{"formula": "hydrogen interstitial in low-density a-InGaZnO4 with a density of 5.53 g cm⁻³", "case": "charge 0, H coordinated by Zn at 1.78 Å and In at 2.15 Å, nearest-neighbour O of H at 2.10 Å", "xc": "r²SCAN", "remark": "a learned potential made the glass", "Bader charge of H [e]": -0.17}